1. V₃N (P6₃22): PBEsol mean atomic volume 11.2 Å^3/atom
2. Hf2Al (P-62m), on the lattice of Ti2Al: LDA mean density of states in a window of roughly ±0.2 eV centred on EF 0.718 states/eV per atom
3. BeHgCdTe₃ (Imm2), keeping the BeHgZnTe₃ lattice: revPBE0 (remark: without LO-TO splitting) highest Γ-point phonon frequency 455 cm⁻¹
4. Ti₃W (Immm): AM05 mean atomic volume 16.2 Å^3/atom
5. NiPt₄Al₅ (P4/mmm): PET-OMat-S (machine-learned potential) B0 175 GPa
6. strontium hexafluoroplumbate (R3̄m), keeping the SrGeF₆ lattice: HSE06 computed band-gap energy 5.45 eV
7. TlCl₂Br (Cm): rev-vdW-DF2 (remark: without LO-TO splitting) highest Γ-point phonon frequency 226 cm⁻¹
8. BeHg₃S₄ (I4̄2m), under biaxial strain of +1% in the (001) plane, other dimensions fixed: r2SCAN+D3(BJ)-ATM strain energy 2.011 meV per atom, mean biaxial stress (tension positive) 1.424 GPa
9. K₂CdSnS₄ (I4̄): optB88-vdW mh* (harmonic average over directions) 0.822 m0
10. Ca₃S₂Te (P3̄m1), -0.75% biaxial strain parallel to (0001): PBEsol lowest zone-center optical phonon frequency (negative if imaginary) 96.67 cm⁻¹, lattice thermal conductivity at room temperature, averaged over x, y and z 6.188 W/(m K), lattice contribution to the thermal conductivity normal to the c axis at room temperature 6.546 W/(m K), lattice contribution to the c-axis thermal conductivity at room temperature 5.473 W/(m K), direction-averaged lattice contribution to the thermal conductivity at room temperature with every element isotopically pure 6.375 W/(m K)
11. KTlS₃ (Cmc2₁): PBEsol computed band-gap energy 0.76 eV
12. KAgAcScSe₄ (P2/m): MACE-MPA-0 (machine-learned potential) ΘD (elastic) 186.8 K
13. CaPt2GaSi (I4mm): LAK formation enthalpy -0.89 eV per atom
14. Cd3Zn3SeTe5 (P3m1): r2SCANh computed band-gap energy 1.28 eV
15. Li2MgZnN2 (R3m): PBEsol electron effective mass m* 0.19 m0
16. ordered LaTa₀.₅Nb₁.₅Co₂ (C222): r²SCAN mass density 8.611 g cm⁻³, average nearest-neighbor distance 2.641 Å, unit-cell edge length a 6.110 Å, cell length b 10.09 Å, c 6.091 Å, mean bond length between the Co site and its 5 nearest neighbours 2.503 Å